[PBEsol] single Pd adatom at a type-A step edge (square microfacet) of Ru(0001): distance to the nearest Ru atom (at the step's foot) = 2.60 Å, Bader charge (at the step's foot) = -0.21 e, magnitude of its Hirshfeld spin moment (at the step's foot) = 0.00 μB
[rev-vdW-DF2] single B atom adsorbed on clean RuAl(110): distance to the nearest Ru atom (at the easiest hop's saddle) = 1.85 Å, height above the clean surface's outermost atom (at the easiest hop's saddle) = 1.44 Å, Bader charge (at the easiest hop's saddle) = -0.31 e, magnitude of its Hirshfeld spin moment (at the easiest hop's saddle) = 0.00 μB